Computed values

amorphous InGaZnO4 of low density (5.53 g/cm³), O atom (bonded to 1 In and 2 Ga at 1.83 to 2.22 Å), defect-free, quenched sample 4 by r²SCAN with semicore states (remark: such values missed their lab check; a learned potential made the glass) -> electric quadrupole coupling constant C_Q of the O-17 nucleus 5.56 MHz